First-principles data

compound, system, functional, remark, valence band maximum below the vacuum level [eV]
CdSc2Se4, "sheet, 2L, θ = 0°, Se aligned over a deeper Se atom", PBE+D3(BJ), -, 5.4
MoSe2, "sheet, parallel-stacked bilayer, Se on top of Mo", HSE06@PBE, doubtful, 5.2
CrPCl, "sheet, 2L, θ = 180°, P atop Cl", r2SCAN+rVV10, doubtful, 6.8
ScSbSeTe2, "sheet, 2L, θ = 180°, Te atop Se", vdW-DF2, doubtful: the smearing may have much effect on the result, 5.9
WS2, sheet, PBE+D3(BJ), -, 5.7
VS2, sheet, PBE+D3(BJ), -, 5.9
MoSeTe, sheet, revPBE, doubtful, 5.4
CdCl2, "sheet, bilayer, 0° twist, Cl atop Cl", rev-vdW-DF2, -, 8.1